DFT results

Task: estimate the r2SCAN result for Ni3N [P6322].
Answer: CIELAB lightness L* 78, CIELAB red-green coordinate a* -1, color parameter b* 5 and CIELAB chroma 5

Q: What does r2SCAN give for Ti6RhBi2 [P-62m] (remark: With all its spins parallel, the crystal lies 20 meV per spin above this order in r2SCAN, which is far less than in the model. So its spins don't follow the model, and none of these values can be relied on)?
A: The Weiss temperature is -371 K.

Q: What does r2SCAN give for trigonal HfFe2P2 [P-3m1]?
A: The Hf 5d PDOS per atom integrated over occupied states is 3.2, the EF-referenced center of mass of the occupied Hf 5d partial DOS is -3.54 eV, the Fe 3d PDOS per atom integrated over occupied states is 6.9, the EF-referenced center of mass of the occupied Fe 3d partial DOS is -2.55 eV, the P 3p PDOS per atom integrated over occupied states is 3.8 and the EF-referenced center of mass of the occupied P 3p partial DOS is -4.92 eV.

Q: What does r2SCAN shifted to the HSE06 gap give for rhombohedral Na4Y3CrS8 [R-3m]?
A: The n∞ is 2.29, the electronic dielectric constant is 5.23, the refractive index at 589 nm is 2.45, the Δn(λ → ∞) is 0.138, the Δn(589 nm) is 0.194 and the direct absorption onset at α = 1 μm⁻¹ is 2.64 eV.

Task: estimate the r2SCAN+rVV10 result for monoclinic Ba3Sn2Sb4 [C2/m].
Answer: imaginary part of the interband dielectric function at 3 eV 14 and imaginary part of the interband dielectric function at 5 eV 6.5

Q: What does r2SCAN+rVV10 give for tetragonal LuOI [P4/nmm]?
A: The ab-plane effective electron mass is 1.5 m_0 and the c-axis electron effective mass is 4.6 m_0.

Q: What does r2SCAN give for BaPd2In2Ga [P4/mmm]?
A: The average QTAIM charge of Ba is 1.24 e, the average QTAIM charge of Pd is -0.80 e, the average QTAIM charge of In is 0.03 e and the average QTAIM charge of Ga is 0.28 e.

Q: What does r2SCAN+rVV10 give for NiGeTe4 [P2/m]?
A: The average QTAIM charge of Ni is 0.13 e, the average QTAIM charge of Ge is 0.40 e and the average QTAIM charge of Te is -0.13 e.